Sn<sub>2</sub>SSe<sub>3</sub> (P-3m1, trigonal) was studied in r2SCAN+D3(BJ), where its lattice constant a equals 3.785 Å and its lattice constant c equals 24.59 Å.
NaLiTaNbO<sub>6</sub> (C2, monoclinic) was studied in DFT-PBE, where its lattice constant a equals 5.179 Å, its lattice parameter b equals 9.744 Å and its lattice constant c equals 5.373 Å.
Within DFT-PBE, B substituting for Sn in Mg2SnGeO6 (R3) (1 in 4) is found to have a lattice constant a of 5.171 Å, a lattice constant c of 14.16 Å, a ⟨d<sub>NN</sub>⟩ (dopant site, 6-fold coordination) of 2.024 Å and a relative variation of the volume per atom of 1.348 %.
Within DFT-PBEsol, a zirconium-on-hafnium substitution in Hf<sub>2</sub>TiN<sub>3</sub> (I4/mmm, tetragonal) (1/10 substitution) is found to have a lattice constant a of 3.127 Å, a lattice constant c of 13.28 Å, a ⟨d<sub>NN</sub>⟩ (dopant site, 6-fold coordination) of 2.242 Å and a relative variation of the volume per atom of 0.315 %.
K<sub>3</sub>AgCr<sub>2</sub>O<sub>8</sub> (P-3m1, trigonal) was studied in DFT-PBE, where its lattice constant a equals 5.942 Å, its lattice constant c equals 7.665 Å, its density equals 3.239 g/cm3, its avg. NN distance r<sub>NN</sub> equals 1.944 Å and its average nearest-neighbor distance for potassium atoms equals 2.740 Å.
Cd<sub>4</sub>S<sub>3</sub>Se (Amm2, orthorhombic) was studied in DFT-PBE, where its lattice constant a equals 4.241 Å, its lattice parameter b equals 8.489 Å and its lattice constant c equals 12.00 Å.
Within DFT-r2SCAN, N substituting for O in rutile WO2 (P42/mnm) (6.25% N) is found to have a lattice constant a of 4.949 Å, a lattice constant c of 2.740 Å, a ⟨d<sub>NN</sub>⟩ (dopant site, 3-fold coordination) of 1.942 Å and a relative variation of the volume per atom of 0.812 %.
MoTiSe<sub>2</sub>Te<sub>2</sub> (P3m1, trigonal) was studied in r2SCAN+D3(BJ), where its lattice constant a equals 3.509 Å and its lattice constant c equals 13.37 Å.
Al<sub>2</sub>AsP (Pmc2<sub>1</sub>, orthorhombic) was studied in DFT-PBEsol, where its lattice constant a equals 3.934 Å, its lattice parameter b equals 6.813 Å, its lattice constant c equals 6.460 Å, its density equals 3.066 g/cm3, its avg. NN distance r<sub>NN</sub> equals 2.391 Å and its min. internuclear distance equals 2.369 Å.
Within DFT (LDA), delta-MoN (P6<sub>3</sub>mc, hexagonal) is found to have a lattice constant a of 5.652 Å and a lattice constant c of 5.589 Å. Experimentally, it has a = 5.725, c = 5.608 Å (hexagonal, superstructure cell with doubled axes).
A bismuth-on-tin substitution (site 3 of 3) in HfSn<sub>3</sub>S<sub>8</sub> (Cm, monoclinic) (1/6 substitution) was studied in r2SCAN+D3(BJ), where its lattice constant a equals 24.63 Å, its lattice parameter b equals 3.672 Å, its lattice constant c equals 6.412 Å, its ⟨d<sub>NN</sub>⟩ (dopant site, 6-fold coordination) equals 2.693 Å and its relative variation of the volume per atom equals 1.540 %.
A zirconium-on-hafnium substitution in C15 HfZn<sub>2</sub> (1/8 substitution) was studied in DFT-PBEsol, where its lattice constant a equals 7.230 Å, its ⟨d<sub>NN</sub>⟩ (dopant site, 16-fold coordination) equals 3.033 Å and its relative variation of the volume per atom equals 0.272 %.
Within DFT-r2SCAN, a sulfur-on-carbon substitution in TiTaCN (R3m, rhombohedral) (1/7 substitution) is found to have a lattice constant a of 3.122 Å, a lattice constant c of 15.30 Å, a ⟨d<sub>NN</sub>⟩ (dopant site, 6-fold coordination) of 2.421 Å and a relative variation of the volume per atom of 3.498 %.
AgCuS (Pnma, orthorhombic) was studied in DFT-PBEsol, where its lattice constant a equals 7.896 Å, its lattice parameter b equals 3.951 Å, its lattice constant c equals 6.533 Å, its density equals 6.631 g/cm3, its avg. NN distance r<sub>NN</sub> equals 2.307 Å and its min. internuclear distance equals 2.228 Å. Experimentally, AgCuS (stromeyerite, Cmcm) has a density of 6.33 g/cm³ (calculated from X-ray cell).
Within PBE+D3(BJ), Hf<sub>2</sub>TiSnS<sub>8</sub> (Cm, monoclinic) is found to have a lattice constant a of 13.09 Å, a lattice parameter b of 3.562 Å, a lattice constant c of 12.42 Å, a density of 5.113 g/cm3, an avg. NN distance r<sub>NN</sub> of 2.490 Å and a conventional-cell β of 119.0 °.
An oxygen-on-carbon substitution (next to 6 Ta) in Ta<sub>3</sub>Hf<sub>2</sub>C<sub>5</sub> (I4/mmm, tetragonal) (10% O doping) was studied in DFT-r2SCAN, where its lattice constant a equals 3.202 Å, its lattice constant c equals 22.67 Å, its ⟨d<sub>NN</sub>⟩ (dopant site, 6-fold coordination) equals 2.298 Å and its relative variation of the volume per atom equals 0.047 %.
TiGeSi (C2/c) was studied in DFT-PBE, where its lattice constant a equals 4.934 Å, its lattice parameter b equals 8.469 Å and its lattice constant c equals 4.996 Å.
Within DFT-PBE, NiSi<sub>2</sub> (Fm-3m, cubic) is found to have a lattice constant a of 5.449 Å, a density of 4.716 g/cm3, an avg. NN distance r<sub>NN</sub> of 2.359 Å and a mean nearest-neighbour (NN) distance of nickel for a coordination number of 8 of 2.359 Å. In experiments on NiSi2 (Fm-3m), a = 5.395 Å (fluorite) and the density is 4.83 g/cm³.
A silicon-on-arsenic substitution in In<sub>4</sub>P<sub>3</sub>As (R3m, rhombohedral) (1/4 substitution) was studied in DFT-PBE, where its lattice constant a equals 4.228 Å, its lattice constant c equals 41.79 Å, its ⟨d<sub>NN</sub>⟩ (dopant site, 4-fold coordination) equals 2.588 Å and its relative variation of the volume per atom equals -0.277 %.
orthorhombic Cd3SSeTe (No. 44) was studied in DFT-PBE, where its lattice constant a equals 4.431 Å, its lattice parameter b equals 4.432 Å and its lattice constant c equals 18.65 Å.
Within DFT-r2SCAN, MgCu4Sn (F-43m) is found to have a lattice constant a of 6.992 Å. Experiment gives it a = 7.044 Å (cubic, ordered Cu2Mg (C15) type, X-ray diffraction).
A zinc-on-gallium substitution (site 2 of 4) in InGa<sub>4</sub>AlSb<sub>6</sub> (P3m1, trigonal) (1/12 substitution) was studied in DFT-PBE, where its lattice constant a equals 4.438 Å, its lattice constant c equals 21.72 Å, its ⟨d<sub>NN</sub>⟩ (dopant site, 4-fold coordination) equals 2.663 Å and its relative variation of the volume per atom equals -0.436 %.
Cl substituting for I in Hg2AsI (R3m) (1 in 7) was studied in DFT (LDA), where its lattice constant a equals 4.426 Å, its lattice constant c equals 22.12 Å, its ⟨d<sub>NN</sub>⟩ (dopant site, 4-fold coordination) equals 2.901 Å and its relative variation of the volume per atom equals -1.422 %.
HfZrMo<sub>4</sub> (F-43m, cubic) was studied in DFT-PBE, where its lattice constant a equals 7.585 Å.